DFT results

Q: What does rVV10 give for Sn2NbS6 in P-3m1, no. 164 (P = 6 GPa)?
A: The minimum optical phonon frequency ω_min at the Γ point (imaginary modes negative) is 41.27 cm^-1.

Task: estimate the PET-OMat-S (machine-learned potential) result for YSc2N3 in Immm, no. 71.
Answer: minimum optical phonon frequency ω_min at the Γ point (imaginary modes negative) 144.9 cm^-1

Task: estimate the PET-OMAD-S+D3(BJ) (machine-learned potential) result for InAlP2 in P-4m2 (-1% uniaxial strain along [110]).
Answer: minimum optical phonon frequency ω_min at the Γ point (imaginary modes negative) 82.96 cm^-1

Task: estimate the PBE+D3(BJ) result for Pt2SnS6 in P-31m, no. 162.
Answer: minimum optical phonon frequency ω_min at the Γ point (imaginary modes negative) 82.17 cm^-1

Q: What does PET-MAD-S 1.6 (machine-learned potential) give for half-Heusler PtTiGe in F-43m, no. 216 (+1% biaxial strain parallel to (111), zero out-of-plane strain)?
A: The minimum optical phonon frequency ω_min at the Γ point (imaginary modes negative) is 199.6 cm^-1.

Q: What does PET-OMat-S (machine-learned potential) give for GaSc2Y3N6 in P2/m, no. 10?
A: The minimum optical phonon frequency ω_min at the Γ point (imaginary modes negative) is -85.27 cm^-1.

Q: What does GFN1-xTB (tight binding) give for SnSi5C6 in P3m1, no. 156?
A: The minimum optical phonon frequency ω_min at the Γ point (imaginary modes negative) is 81.19 cm^-1.

Task: estimate the PBEsol result for chalcopyrite BeSnAs2 in I-42d (+1% uniaxial strain along [110], other dimensions held).
Answer: minimum optical phonon frequency ω_min at the Γ point (imaginary modes negative) 76.27 cm^-1